{"formula": "Zn6Se5O", "sg": "Pm", "xc": "r²SCAN", "mean distance between the selenium site and the 4 closest atoms [Å]": 2.440}